{"formula": "MgYNiCu", "sg": "F-43m", "case": "In substituting for Mg, 1 in 8", "xc": "HSE12s", "density of states within about 0.4 eV of the Fermi energy [states/eV per atom]": 0.550}